In4ZnCa, (110)-oriented slab, ~13 Å thick, indexed on the ordered crystal's axes by HSE → density of states within about 0.2 eV of the Fermi energy 0.331 states/eV per atom
Zn3Ti3N [Fd-3m] by WC (remark: doubtful: it includes the strain energy of another functional's geometry) → ΔHf -0.9 eV per atom
GaCo3, (100)-oriented slab, thickness ~7 Å, In replacing the outermost Ga atoms by HSE → calculated band-gap energy 0.0 eV
ZnCaSi2N4 [I-4] by MACE-MPA-0 (machine-learned potential) → volume 11 Å3/atom
NiAl2O4 [I41/amd], V substituting for Al, 1 in 8 by r²SCAN (remark: doubtful: the cell isn't fully relaxed) → substitution energy E_sub 0.8 eV
Al5NiRh2Ru2(110) [P4mm], film 8.4 angstroms in thickness by GGA-PBEsol → density of states within about 0.2 eV of the Fermi energy 0.535 states/eV per atom
ordered Ge0.4Si0.6C [Imm2], atomically thin sheet, 1-layer by r2SCAN+rVV10 → mean nearest-neighbour (NN) spacing 1.868 angstrom, thickness t measured between outermost atomic centres 10.66 angstrom, a 2.901 angstrom, b-axis lattice constant 2.955 angstrom
ScTeI [P3m1] by r2SCAN+D3(BJ) → volume 33 Å3/atom